| Formula | Symmetry | Theory | Result |
|---|---|---|---|
| LiCo3Ni4H2 | P-3m1 | r2SCAN meta-GGA | calculated density 7.79 g/cc; energy relative to the most stable decomposition products 108 meV atom⁻¹; E_coh per atom 3.94 eV per atom; N(EF) 0.80 per eV per atom |
| FeCr3TiTe6 | R3 | r2SCAN meta-GGA | calculated density 6.42 g/cc; energy relative to the most stable decomposition products 89 meV atom⁻¹; E_coh per atom 3.47 eV per atom; N(EF) 0.37 per eV per atom |
| K3Cu2O5 | Cmmm | r2SCAN+U | calculated density 2.95 g/cc; energy relative to the most stable decomposition products 151 meV atom⁻¹ |
| trigonal Lu2In3P5 | P3m1, trigonal | r2SCAN+rVV10 | calculated density 6.00 g/cc; energy relative to the most stable decomposition products 50 meV atom⁻¹; E_coh per atom 4.37 eV per atom; N(EF) 0.08 per eV per atom |